Relaxed structures from a DFT study of Te on As's site at the As core of the perfect 60° dislocation in GaAs (F-43m)

They can include metastable forms and reference structures, such as a clean host or a free molecule. Learned potentials proposed many of the starting structures, and made any amorphous part.

The defect in the dipole's cell (As287Ga288Te, charge -1), relaxed in r2SCAN:
576
Lattice="18.9511 -19.7375 -0.8986 22.6495 19.7375 0.508 0 0 16.0337" pbc="T T T"
As 24.824 -0.432 -0.232
As 23.017 -3.708 0.005
Ga 18.339 -2.88 -0.003
Ga 25.324 -2.87 0.005
Ga 23.181 -6.17 0.136
As 16.102 -3.754 0.084
As 20.632 -16.86 0.203
Ga 22.999 -16.012 0.202
As 23.178 -13.553 0.23
Ga 25.536 -12.761 0.248
As 25.605 -10.274 0.225
Ga 20.924 -9.45 0.217
As 20.873 -6.99 0.158
As 27.959 -6.921 0.202
Ga 16.267 -6.194 0.221
As 30.343 -3.436 0.177
Ga 16.118 -16.033 0.263
As 16.274 -13.578 0.322
Ga 18.575 -12.737 0.261
As 18.621 -10.283 0.262
Ga 27.953 -9.436 0.271
Ga 30.302 -5.983 0.279
Ga 14.067 -9.481 0.383
As 14.011 -7.058 0.387
Ga 11.645 -3.017 0.417
As 11.132 -0.639 0.394
As 11.785 -10.292 0.509
Ga 32.875 -2.738 0.498
Ga 9.475 -6.376 0.619
As 7.162 -7.052 0.725
As 9.472 -3.993 0.742
As 40.422 -0.435 0.659
As 33.516 -0.318 0.727
Ga 35.917 0.443 0.678
As 36.463 2.868 0.833
Ga 5.137 -2.9 0.873
Ga 8.023 0.089 1.047
Ga 1.183 0.442 1.044
Ga 32.135 3.963 1.009
Ga 34.442 7.038 0.959
As 5.611 -0.477 1.065
Te 8.852 2.712 1.122
As 32.13 6.355 1.062
As 29.898 3.112 1.159
Ga 27.564 7.077 1.25
Ga 29.815 10.277 1.165
Ga 11.663 3.571 1.311
As 11.352 6.057 1.261
Ga 13.695 6.963 1.343
As 13.673 9.468 1.281
As 27.523 9.497 1.263
Ga 25.322 13.576 1.342
Ga 25.454 3.741 1.412
As 18.417 6.153 1.417
As 25.317 6.188 1.356
Ga 20.721 6.983 1.41
As 20.673 9.443 1.382
Ga 16.018 10.286 1.356
Ga 22.975 10.278 1.355
As 23.021 12.733 1.383
As 16.069 12.768 1.358
Ga 18.427 13.563 1.4
As 25.477 16.025 1.419
As 16.278 2.838 1.482
As 23.219 2.86 1.509
Ga 18.578 3.688 1.503
As 18.622 16.024 1.459
Ga 20.99 16.866 1.468
As 14.462 -0.544 1.559
Ga 16.693 0.39 1.677
Ga 23.624 0.419 1.732
As 21.367 -0.441 1.75
As 28.275 -0.357 1.772
As 19.521 -3.716 2.022
Ga 21.798 -2.881 1.981
Ga 30.279 0.888 2.039
As 26.607 -3.656 2.052
Ga 14.938 -2.934 2.074
Ga 28.955 -2.765 2.117
Ga 19.525 -16.02 2.218
Ga 22.03 -12.729 2.241
As 22.09 -10.266 2.224
Ga 24.42 -9.45 2.22
As 17.42 -7.012 2.225
As 24.389 -6.977 2.155
Ga 19.698 -6.17 2.155
Ga 26.717 -6.133 2.181
As 17.195 -16.881 2.254
As 19.704 -13.562 2.258
Ga 15.177 -12.729 2.342
As 29.123 -10.313 2.294
Ga 17.481 -9.458 2.272
As 31.479 -6.883 2.313
As 15.197 -10.294 2.371
Ga 12.87 -6.266 2.409
As 12.752 -3.852 2.397
Ga 10.64 -9.526 2.537
Ga 33.857 -6.116 2.459
As 34.02 -3.637 2.507
As 10.615 -7.127 2.596
Ga 36.45 -2.862 2.571
As 36.977 -0.432 2.672
Ga 39.348 0.421 2.673
Ga 6.071 -6.218 2.755
Ga 8.455 -3.125 2.797
Ga 32.571 0.719 2.771
As 6.149 -3.786 2.855
Ga 35.459 3.783 2.858
As 35.538 6.207 2.941
As 2.25 -0.416 3.046
As 33.169 3.079 2.98
As 9.028 -0.754 3.114
Ga 4.618 0.427 3.096
As 5.158 2.861 3.11
Ga 30.995 7.113 3.091
As 30.966 9.515 3.147
Ga 28.766 3.906 3.178
As 7.757 6.138 3.166
As 28.717 6.315 3.237
Ga 7.548 3.675 3.288
Ga 10.152 6.902 3.259
Ga 12.495 10.331 3.269
Ga 26.394 10.304 3.284
As 26.422 12.739 3.33
As 12.743 2.708 3.376
As 26.602 2.914 3.421
As 14.899 6.132 3.372
As 21.89 6.159 3.419
Ga 17.226 6.975 3.41
Ga 24.167 7.006 3.365
As 17.189 9.449 3.369
As 24.115 9.455 3.352
Ga 19.516 10.267 3.387
As 19.573 12.731 3.402
Ga 21.898 13.565 3.398
Ga 24.42 16.885 3.444
Ga 13.176 0.222 3.451
As 19.78 2.858 3.532
Ga 15.05 3.651 3.462
Ga 22.053 3.703 3.5
As 22.09 16.023 3.462
As 17.907 -0.445 3.726
Ga 20.168 0.411 3.717
Ga 27.049 0.496 3.727
As 24.823 -0.432 3.777
As 23.017 -3.708 4.013
Ga 18.34 -2.88 4.006
Ga 25.324 -2.87 4.014
Ga 23.181 -6.17 4.144
As 16.103 -3.753 4.096
As 20.627 -16.86 4.216
Ga 22.994 -16.02 4.228
As 23.184 -13.556 4.242
As 25.604 -10.267 4.237
Ga 20.924 -9.449 4.226
As 20.873 -6.99 4.167
As 27.959 -6.919 4.211
Ga 16.268 -6.194 4.23
As 30.342 -3.435 4.186
Ga 16.117 -16.032 4.271
As 16.274 -13.578 4.331
Ga 18.575 -12.737 4.27
Ga 25.544 -12.749 4.272
As 18.621 -10.282 4.271
Ga 27.954 -9.433 4.282
Ga 30.302 -5.982 4.288
Ga 14.067 -9.48 4.391
As 14.011 -7.057 4.396
Ga 11.647 -3.018 4.422
As 11.14 -0.64 4.382
As 11.785 -10.292 4.518
Ga 32.876 -2.738 4.507
Ga 9.477 -6.38 4.63
As 7.163 -7.053 4.734
As 40.421 -0.435 4.669
As 33.515 -0.318 4.735
Ga 35.917 0.443 4.687
As 9.477 -3.998 4.757
As 36.463 2.867 4.841
Ga 5.159 -2.868 4.886
Ga 32.135 3.964 5.017
Ga 34.442 7.039 4.967
As 5.694 -0.45 5.084
Ga 8.109 0.325 5.086
Ga 1.181 0.441 5.059
As 32.13 6.355 5.071
As 8.822 2.731 5.17
As 29.898 3.112 5.167
Ga 29.815 10.276 5.174
Ga 11.376 3.474 5.309
As 11.328 6.013 5.275
Ga 27.564 7.077 5.258
As 13.664 9.452 5.291
As 27.523 9.496 5.272
Ga 25.455 3.741 5.421
As 18.417 6.153 5.427
As 25.318 6.187 5.365
Ga 13.668 6.936 5.352
Ga 20.722 6.984 5.42
As 20.675 9.444 5.391
Ga 16.009 10.278 5.365
Ga 22.977 10.281 5.364
As 23.026 12.737 5.392
As 16.066 12.762 5.367
Ga 18.424 13.56 5.41
Ga 25.328 13.586 5.352
As 25.495 16.037 5.43
As 16.283 2.837 5.503
As 23.219 2.86 5.518
Ga 18.581 3.689 5.517
As 18.621 16.022 5.468
Ga 20.988 16.865 5.478
As 14.455 -0.54 5.573
Ga 16.688 0.387 5.686
Ga 23.624 0.419 5.741
As 21.367 -0.441 5.76
As 28.274 -0.356 5.78
As 19.521 -3.715 6.032
Ga 21.798 -2.881 5.99
Ga 30.279 0.889 6.048
As 26.606 -3.655 6.06
Ga 14.935 -2.931 6.084
Ga 28.954 -2.764 6.125
Ga 19.521 -16.02 6.229
Ga 22.032 -12.729 6.247
As 22.09 -10.265 6.232
Ga 24.419 -9.446 6.231
As 17.42 -7.012 6.234
As 24.388 -6.974 6.164
Ga 19.698 -6.169 6.164
Ga 26.717 -6.132 6.19
As 17.192 -16.881 6.263
As 19.705 -13.562 6.266
Ga 15.177 -12.729 6.35
As 29.121 -10.314 6.303
Ga 17.48 -9.458 6.28
As 31.478 -6.885 6.321
As 15.197 -10.294 6.38
Ga 12.87 -6.264 6.418
As 12.75 -3.85 6.406
Ga 10.64 -9.527 6.547
Ga 33.855 -6.118 6.467
As 34.019 -3.638 6.515
As 10.616 -7.128 6.606
Ga 36.448 -2.862 6.58
As 36.975 -0.432 6.681
Ga 39.345 0.421 6.682
Ga 6.073 -6.212 6.763
Ga 8.458 -3.101 6.798
Ga 32.571 0.719 6.779
As 6.156 -3.78 6.863
Ga 35.458 3.783 6.865
As 35.538 6.207 6.949
As 33.168 3.079 6.988
As 9.043 -0.733 7.102
As 2.263 -0.416 7.052
Ga 4.635 0.435 7.086
As 5.194 2.861 7.112
Ga 30.996 7.113 7.099
Ga 7.64 3.621 7.161
Ga 28.767 3.906 7.187
As 7.759 6.112 7.17
As 28.718 6.315 7.245
As 30.966 9.515 7.155
As 12.684 2.708 7.34
Ga 10.139 6.899 7.255
Ga 12.492 10.328 7.275
Ga 26.395 10.306 7.292
As 26.425 12.742 7.339
As 26.603 2.913 7.429
As 14.888 6.125 7.378
As 21.89 6.159 7.428
Ga 17.216 6.969 7.417
Ga 24.168 7.007 7.374
As 17.185 9.444 7.377
As 24.116 9.456 7.36
Ga 19.513 10.265 7.395
As 19.572 12.73 7.41
Ga 21.899 13.565 7.406
Ga 13.152 0.239 7.456
As 19.781 2.857 7.543
Ga 15.002 3.642 7.455
Ga 22.053 3.703 7.51
As 22.093 16.023 7.47
Ga 24.424 16.888 7.45
As 17.903 -0.445 7.736
Ga 20.165 0.41 7.726
Ga 27.049 0.496 7.735
As 24.824 -0.431 7.786
As 23.016 -3.706 8.022
Ga 18.339 -2.879 8.015
Ga 25.324 -2.869 8.022
As 16.102 -3.752 8.104
As 20.634 -16.86 8.22
Ga 23.009 -16.024 8.217
As 23.185 -13.559 8.246
As 25.605 -10.273 8.242
Ga 20.923 -9.448 8.234
As 20.873 -6.989 8.175
As 27.958 -6.919 8.219
Ga 16.267 -6.193 8.239
Ga 23.18 -6.167 8.153
As 30.342 -3.435 8.194
Ga 16.114 -16.031 8.279
As 16.273 -13.577 8.339
Ga 25.548 -12.761 8.266
Ga 18.574 -12.736 8.277
As 18.62 -10.281 8.279
Ga 27.951 -9.433 8.287
Ga 30.301 -5.983 8.296
Ga 14.067 -9.48 8.4
As 14.011 -7.057 8.404
Ga 11.643 -3.017 8.431
As 11.133 -0.643 8.401
As 11.786 -10.294 8.526
Ga 32.874 -2.738 8.515
Ga 9.474 -6.374 8.636
As 7.162 -7.053 8.742
As 40.424 -0.436 8.675
As 33.513 -0.318 8.744
Ga 35.914 0.443 8.695
As 9.471 -3.991 8.758
As 36.46 2.868 8.849
Ga 5.162 -2.861 8.892
Ga 32.135 3.963 9.026
Ga 34.443 7.037 8.976
As 5.702 -0.445 9.085
Ga 8.124 0.328 9.083
Ga 1.186 0.442 9.06
As 32.131 6.354 9.079
As 8.82 2.737 9.15
As 29.899 3.112 9.176
Ga 29.815 10.277 9.182
Ga 11.361 3.456 9.303
As 11.32 6.004 9.274
Ga 27.565 7.077 9.267
As 13.662 9.448 9.298
As 27.523 9.497 9.28
Ga 25.456 3.742 9.429
As 18.413 6.151 9.434
As 25.318 6.188 9.373
Ga 13.657 6.931 9.357
Ga 20.719 6.982 9.427
As 20.673 9.443 9.399
Ga 16.006 10.275 9.373
Ga 22.976 10.281 9.372
As 23.027 12.737 9.4
As 16.065 12.761 9.375
Ga 18.423 13.559 9.417
Ga 25.328 13.587 9.359
As 25.498 16.039 9.437
As 16.263 2.836 9.497
As 23.222 2.859 9.526
Ga 18.566 3.687 9.521
As 18.621 16.022 9.475
Ga 20.989 16.865 9.485
As 14.446 -0.539 9.577
Ga 16.679 0.388 9.694
Ga 23.624 0.418 9.75
As 21.367 -0.441 9.768
As 28.275 -0.357 9.789
As 19.521 -3.715 10.04
Ga 21.798 -2.881 9.999
As 26.607 -3.655 10.069
Ga 14.933 -2.927 10.091
Ga 28.954 -2.765 10.134
Ga 30.279 0.888 10.058
Ga 19.52 -16.02 10.227
Ga 22.031 -12.729 10.248
As 22.089 -10.265 10.238
Ga 24.419 -9.446 10.233
As 17.419 -7.011 10.242
As 24.388 -6.974 10.171
Ga 19.698 -6.169 10.172
Ga 26.717 -6.132 10.198
As 17.191 -16.881 10.268
As 19.704 -13.562 10.272
As 29.121 -10.315 10.309
Ga 17.48 -9.457 10.289
As 31.478 -6.885 10.329
Ga 15.177 -12.729 10.359
As 15.197 -10.293 10.389
Ga 12.87 -6.265 10.426
As 12.749 -3.851 10.413
Ga 33.855 -6.118 10.474
As 34.019 -3.638 10.523
Ga 10.64 -9.527 10.553
As 10.616 -7.129 10.609
Ga 36.448 -2.863 10.586
As 36.974 -0.432 10.688
Ga 39.345 0.421 10.686
Ga 6.072 -6.212 10.77
Ga 8.456 -3.1 10.804
Ga 32.571 0.719 10.789
As 6.155 -3.781 10.869
Ga 35.458 3.783 10.875
As 33.169 3.079 10.998
As 35.538 6.207 10.959
As 9.043 -0.733 11.11
As 2.261 -0.417 11.057
Ga 4.632 0.435 11.08
As 5.19 2.861 11.113
Ga 7.635 3.621 11.132
Ga 30.996 7.112 11.108
Ga 28.767 3.906 11.196
As 7.757 6.112 11.173
Ga 10.137 6.899 11.25
As 30.966 9.514 11.163
As 12.678 2.706 11.343
As 28.718 6.314 11.254
Ga 12.491 10.328 11.281
Ga 26.395 10.306 11.3
As 26.424 12.741 11.346
As 26.603 2.913 11.438
As 14.886 6.124 11.383
As 21.89 6.159 11.435
Ga 17.215 6.968 11.424
Ga 24.167 7.007 11.381
As 17.185 9.444 11.385
As 24.115 9.456 11.368
Ga 19.512 10.265 11.403
As 19.572 12.729 11.418
Ga 21.898 13.565 11.413
Ga 13.148 0.238 11.465
As 19.781 2.856 11.543
Ga 14.998 3.641 11.458
Ga 22.053 3.702 11.514
As 22.093 16.023 11.477
Ga 24.424 16.888 11.455
As 17.902 -0.446 11.741
Ga 20.164 0.41 11.733
Ga 27.049 0.496 11.744
As 24.824 -0.432 11.794
As 23.017 -3.708 12.03
Ga 18.338 -2.879 12.023
Ga 25.324 -2.87 12.031
As 16.1 -3.752 12.111
As 20.623 -16.861 12.223
Ga 22.988 -16.02 12.205
As 25.603 -10.266 12.247
Ga 20.924 -9.449 12.241
As 20.873 -6.99 12.183
As 27.959 -6.92 12.227
Ga 16.266 -6.193 12.247
Ga 23.181 -6.17 12.161
As 30.342 -3.435 12.203
Ga 16.118 -16.033 12.288
As 16.274 -13.578 12.347
As 23.181 -13.556 12.251
Ga 18.575 -12.737 12.285
Ga 25.541 -12.749 12.259
As 18.621 -10.283 12.287
Ga 27.953 -9.434 12.293
Ga 30.301 -5.983 12.303
Ga 14.067 -9.479 12.409
As 14.01 -7.056 12.413
Ga 11.644 -3.02 12.438
As 11.129 -0.646 12.413
As 11.785 -10.292 12.535
Ga 32.875 -2.738 12.523
Ga 9.475 -6.384 12.64
As 7.161 -7.055 12.749
As 40.419 -0.436 12.681
Ga 35.917 0.443 12.703
As 9.474 -4.002 12.757
As 33.515 -0.318 12.752
Ga 5.159 -2.871 12.898
As 36.463 2.867 12.858
Ga 32.135 3.964 13.035
Ga 34.442 7.039 12.985
As 5.691 -0.451 13.085
Ga 8.101 0.326 13.08
Ga 1.178 0.441 13.061
As 8.817 2.731 13.127
As 32.131 6.355 13.088
As 29.899 3.112 13.185
Ga 29.814 10.275 13.19
Ga 11.371 3.472 13.307
As 11.327 6.011 13.274
Ga 27.564 7.076 13.275
As 13.663 9.451 13.305
As 27.522 9.496 13.288
Ga 25.454 3.741 13.437
As 18.416 6.152 13.44
As 25.317 6.187 13.381
Ga 13.667 6.935 13.365
Ga 20.721 6.983 13.434
As 20.674 9.444 13.406
Ga 16.008 10.277 13.38
Ga 22.976 10.281 13.38
As 23.026 12.737 13.407
As 16.066 12.762 13.382
Ga 18.423 13.559 13.425
Ga 25.327 13.585 13.367
As 25.494 16.037 13.444
As 16.28 2.835 13.492
As 23.219 2.859 13.533
Ga 18.578 3.688 13.523
As 18.62 16.022 13.483
Ga 20.987 16.865 13.491
As 14.448 -0.54 13.584
Ga 16.682 0.386 13.701
As 21.367 -0.441 13.775
As 28.275 -0.357 13.797
Ga 23.624 0.419 13.757
As 19.521 -3.716 14.047
Ga 21.798 -2.881 14.007
As 26.607 -3.656 14.077
Ga 14.933 -2.928 14.099
Ga 28.954 -2.765 14.142
Ga 30.279 0.888 14.067
Ga 19.524 -16.02 14.24
As 22.089 -10.266 14.247
Ga 24.419 -9.449 14.244
As 17.42 -7.012 14.25
As 24.389 -6.976 14.181
Ga 19.698 -6.17 14.18
Ga 26.717 -6.133 14.207
As 17.194 -16.882 14.278
As 19.704 -13.562 14.282
Ga 22.03 -12.729 14.255
As 29.121 -10.316 14.319
Ga 17.481 -9.458 14.297
As 31.478 -6.884 14.337
Ga 15.177 -12.729 14.367
As 15.197 -10.294 14.397
Ga 12.868 -6.264 14.435
As 12.748 -3.849 14.423
Ga 33.856 -6.117 14.482
As 34.02 -3.637 14.532
Ga 10.64 -9.525 14.563
As 10.614 -7.127 14.621
Ga 36.449 -2.862 14.595
As 36.976 -0.432 14.697
Ga 39.347 0.421 14.697
Ga 6.073 -6.214 14.778
Ga 8.467 -3.122 14.802
Ga 32.572 0.719 14.797
As 6.157 -3.782 14.876
Ga 35.459 3.783 14.883
As 33.169 3.079 15.006
Ga 7.533 3.672 14.999
As 35.538 6.207 14.967
As 9.07 -0.754 15.083
As 2.246 -0.417 15.062
Ga 4.612 0.423 15.07
As 5.148 2.86 15.113
Ga 30.996 7.113 15.116
Ga 28.766 3.906 15.204
As 7.752 6.134 15.175
Ga 10.15 6.898 15.248
As 30.966 9.515 15.172
As 12.735 2.706 15.323
As 28.717 6.315 15.262
Ga 12.494 10.33 15.288
Ga 26.395 10.305 15.308
As 26.602 2.913 15.446
As 14.897 6.13 15.391
As 21.889 6.159 15.443
Ga 17.224 6.973 15.432
Ga 24.167 7.006 15.39
As 17.188 9.448 15.393
As 24.115 9.456 15.376
Ga 19.515 10.267 15.411
As 19.572 12.731 15.426
As 26.424 12.74 15.355
Ga 21.898 13.564 15.421
Ga 13.165 0.224 15.485
Ga 15.043 3.648 15.458
Ga 22.052 3.703 15.523
As 22.089 16.022 15.485
Ga 24.419 16.884 15.461
As 19.779 2.857 15.553
As 17.905 -0.445 15.749
Ga 20.167 0.41 15.741
Ga 27.049 0.495 15.752
